Calculated properties

compound, case, functional, remark, result
gas-phase reaction AlMeCl2 + H2O → AlCl2(OH) + CH4, -, transition-state theory on r²SCAN-D4//PBE0-D3(BJ), not checked against measurements; the reactants first form a complex; the barrier from the reactants' complex may be much higher, log10 of the rate per molecule in s⁻¹ at a co-reactant partial pressure of 100 Pa and 200 °C 5.5; log10 of the rate per molecule in s⁻¹ at a co-reactant partial pressure of 100 Pa and 300 °C 5.0; log10 of the rate per molecule in s⁻¹ at a co-reactant partial pressure of 100 Pa and 400 °C 4.7
amorphous InGaZnO4, "Ga atom (bonded to 4 O; 3.33 Å from the defect) at interstitial H (charge -1; as H on metal; nearest metals Ga at 1.6 Å, Ga at 2.1 Å, Zn at 3.3 Å, In at 3.3 Å and Ga at 3.3 Å)", HSE06 on r²SCAN geometries, such values missed their lab check; a learned potential made the glass; usually not the lowest form at this charge, nuclear quadrupole coupling constant C_Q of ⁷¹Ga 11.7 MHz
one Mg atom on free-standing monolayer h-BN with a six-atom hole (one ring), where it lands, r²SCAN+rVV10, -, Bader charge on the Mg atom 1.60 e; Mg magnetic moment (Hirshfeld) 0.34 Bohr magnetons; total magnetic moment 2 Bohr magnetons; minimum Mg–N distance 2.04 Å
"hydrogen-occupied oxygen vacancy (one H) in a-In-Sn-Zn-O, metal atomic ratio In:Sn:Zn = 3:1:2", "electron chemical potential at the CBM, 11 sampled sites that can bind excess electrons", DFT-HSE06, a learned potential made the glass; not checked against measurements, proportion of sites with equilibrium charge state +1 100 %
reaction Ti(N(CH3)2)(Cp)* → Ti(N(CH3)2)* + (Cp)* on N/Ti-terminated TiN(100), -, RPBE//rev-vdW-DF2, this method puts whole depositions too far uphill, ΔE_r (each adsorbed species calculated separately) 2.19 eV
methylated amorphous SiO2 with 2.8 × 10¹⁴ Si-CH3/cm² and 1.4 × 10¹⁴ OH/cm² (SiOCH model), "CF3C2H4SH adsorbed, 1.45 nm² of surface per supercell", r²SCAN+rVV10, not checked against measurements; one patch of a glass that a learned potential made; the slab may have a lower form, "adsorption energy of the intact molecule, negative when bound -0.74 eV"
NCCHO on Cu(111), -, RPBE//rev-vdW-DF2, the same calculation in rev-vdW-DF2 missed its lab check, "chemisorption or physisorption energy (negative if bound) 0.27 eV; formation energy relative to NH3(g), CH4(g), H2O(g) and H2(g) 6.20 eV"
gas-phase dissociative ionization e⁻ + Ru(acac)2(CO)2 → Ru(acac)(CO)2 + acac⁺ (rearranged) + 2 e⁻, acac: acetylacetonato, r²SCAN-D4//ωB97X-D3(BJ), not checked against measurements, thermochemical threshold at 0 K 11.70 eV
diamond cubic Si, "boron-manganese pair (B(Si)–Mn(i)), charge 0, spin 2, about Cs symmetry, nucleus: Si with 4 Si at 2.35 to 2.36 Å, 4.8 Å from the atom with the most spin, mean of 2 alike", DD-PBE0 on HSE06 geometries, -, atomic spin population (Voronoi partitioning) 0.021 electrons
α-AlF3(01-12) with one extra AlF3 formula unit, "reaction Al* + 3 F* + Al(CH3)3(g) → AlF2(CH3)(g) + AlF(CH3)2(g) at the added Al atom (originally bonded to 5 F), periodic surface cell, 1.92 nm² in area", rev-vdW-DF2//r²SCAN+rVV10, r2SCAN+rVV10 missed its lab check on which materials etch, overall reaction energy per removed atom 2.42 eV
*CH3Cl → *CH3 + *Cl on the Al/Ir-terminated IrAl(110) facet, -, harmonic transition-state theory on RPBE//rev-vdW-DF2, -, log10 of the backward rate constant in site⁻¹ s⁻¹ at 300 °C and unit coverages -1.8; log10 of the fraction of gas-phase collisions with the surface that lead to reaction at 300 °C -10.4
two-atom system of uncharged Sn and Tl in free space, "lowest electronic state found, positive when Tl carries the partial positive charge", scalar-relativistic r²SCAN, -, electric dipole moment at an internuclear distance of 2.6 Å 1.26 D